First-principles data

| Formula | Space group | System | Theory | Remark | Result |
|---|---|---|---|---|---|
| MoSi4W | C2/m | (100) surface plane, 8.1 Å thin film | DFT (r2SCAN) | - | workfunction 4.6 eV |
| BiSbSe3 | Cc | (010) surface plane, 7.5 Å thin film | DFT (PBEsol) | - | IP 5.1 eV |
| Ga2SeTe | R3m | 2D sheet, 2-layer | PET-MAD-S 1.6+D3(BJ) (machine-learned potential) | - | cleavage energy Ecl 0.3 J m-2 |
| TiWN | P3m1 | - | PET-MAD-S 1.6 (machine-learned potential) | - | cell volume per atom 12 Å³ per atom |
| AsCl3Sr3 | Pm-3m | neutral V_Cl, cell size N_atoms = 28 | hybrid DFT (HSE06) | - | theoretical largest energy gap near the Fermi level 1.000 eV; theoretical HOMO-LUMO gap 0.905 eV; cell spin magnetic moment 1 μ_B; largest local magnetic moment (spin contribution) 0.024 μ_B |
| B2Te5 | I4/m | - | DFT (PBE) | - | E_f 0.2 eV atom⁻¹ |
| GeS3SeSn | Pm | - | PBE+D3(BJ) | - | cell volume per atom 22 Å³ per atom |
| GeNiPtSi | Pmn2_1 | (010) surface plane, 10.8 Å thin film | DFT (r2SCAN) | - | theoretical electronic band gap 0.0 eV |
| tetragonal perovskite BaO3Ti | - | neutral V_O (next to 1 Ti), pure-element reservoirs, 30-atom supercell | vdW-DF | doubtful: it includes the strain energy of another functional's geometry | E_form 5.7 eV |
| Ta3NbO10 | Amm2 | - | HSE06@PBE | - | theoretical largest energy gap near the Fermi level 4.598 eV; theoretical HOMO-LUMO gap 4.598 eV |
| vacancy-ordered double perovskite Cl6Cs2Sn | - | (111) surface plane, 6.0 Å thin film | DFT (r2SCAN) | - | IP 7.1 eV |
| Si5GeN8 | I-4 | - | DFT (PBEsol) | doubtful | hole conductivity effective mass (directional harmonic mean) 1.370 mₑ |
| BaCaHfO6Zr | Pm | - | DFT (PBEsol) | - | electron effective mass 0.64 mₑ |
| Se2V | P-3m1 | 2D sheet, 1-layer-thick film | r²SCAN+D3(BJ) | - | density of states within about 0.2 eV of the Fermi energy 0.816 states/eV per atom |
| Nb2InC MAX phase | P63/mmc | Cd substituting for In, 25% Cd | optB88-vdW | - | density of states within about 0.4 eV of the Fermi energy 0.429 states/eV per atom |
| GeSi4 | Imma | neutral V_Si (site 2 of 4), cell size N_atoms = 30 | RPBE | - | theoretical HOMO-LUMO gap 0.000 eV |